formula, case, theory, remark, thermodynamic threshold energy at 0 K [eV]
gas-phase dissociative electron attachment e⁻ + SnMe3(tBu) → SnMe3 + tBu⁻, -, B2GP-PLYP-D3(BJ)//ωB97X-D3(BJ), not checked against measurements, 2.75
the gas-phase dissociative ionization e⁻ + YMe → Y + CH3⁺ + 2 e⁻, -, B2GP-PLYP-D3(BJ)//ωB97X-D3(BJ), not checked against measurements; an atom's spin-orbit lowering may be too small, 12.62
gas-phase dissociative ionization e⁻ + Sc(SiMe3)Cl2 → ScCl2 + SiMe3⁺ + 2 e⁻, -, r2SCAN-D4//ωB97X-D3(BJ), not checked against measurements, 8.47
gas-phase ion-pair process e⁻ + C₂H₃Cl → CHCl⁺ + CH₂⁻ + e⁻, parent molecule: chloroethylene, CCSD(T)//ωB97X-D3(BJ), not checked against measurements, 15.52
gas-phase dissociative ionization e⁻ + BMeCl → BMe⁺ + Cl + 2 e⁻, -, r2SCAN-D4//ωB97X-D3(BJ), not checked against measurements, 12.87
the gas-phase dissociative ionization e⁻ + nOctSH → CH2CH2CH2CH2CH2CH2SH⁺ (rearranged) + C2H5 + 2 e⁻, parent molecule: 1-octanethiol, PBE0-D3(BJ)//ωB97X-D3(BJ), not checked against measurements, 8.90
the gas-phase ion-pair formation e⁻ + ZnEt2(NH3) → ZnEt(NH3)⁺ + C2H5⁻ + e⁻, -, PBE0-D3(BJ)//ωB97X-D3(BJ), not checked against measurements, 8.07
gas-phase dissociative electron attachment e⁻ + Si(NH2)(OMe) → Si(OMe) + NH2⁻, -, CCSD(T)//ωB97X-D3(BJ), not checked against measurements, 3.72
gas-phase dissociative electron attachment e⁻ + BCl2(StBu) → BCl(StBu) + Cl⁻, -, B2GP-PLYP-D3(BJ)//ωB97X-D3(BJ), not checked against measurements, 1.37
gas-phase dissociative ionization e⁻ + GaMe(NMe2) → Ga(NMe2) + CH3⁺ + 2 e⁻, -, CCSD(T)//ωB97X-D3(BJ), not checked against measurements, 10.90
the gas-phase dissociative ionization e⁻ + CHF2 → CF2⁺ + H + 2 e⁻, -, CCSD(T)//ωB97X-D3(BJ), not checked against measurements, 14.07
gas-phase dissociative ionization e⁻ + Mo(NtBu)2Cl → Mo(NtBu)2⁺ + Cl + 2 e⁻, -, r2SCAN-D4//ωB97X-D3(BJ), not checked against measurements, 10.95
gas-phase dissociative ionization e⁻ + AcOMe → CH3OCO⁺ + CH3 + 2 e⁻, parent molecule: methyl acetate, CCSD(T)//ωB97X-D3(BJ), -, 11.37
the gas-phase dissociative electron attachment e⁻ + CFI2 → CI2 + F⁻, -, r2SCAN-D4//ωB97X-D3(BJ), not checked against measurements, 1.17
Cu(N₂)⁻ formation by electron attachment to gas-phase CuCl(N₂) with loss of a neutral chlorine atom, -, B2GP-PLYP-D3(BJ)//ωB97X-D3(BJ), not checked against measurements, 3.73
the gas-phase dissociative electron attachment e⁻ + GeCl4(NMe3) → GeCl4⁻ + NMe3, -, ωB97M-V//ωB97X-D3(BJ), not checked against measurements, -1.68